First-principles data

crystal  symmetry  method  V/N [A^3/atom]
MnFeCoNi  Pmm2, no. 25  GGA-PBEsol  10.3
Cs2Te  Pnma  PET-OMAD-S (machine-learned potential)  50.1
HfSnS4  Imma  GGA-PBE  24.1
MgZnO2  P-4m2, no. 115  MACE-MPA-0+D3(BJ) (machine-learned potential)  12.0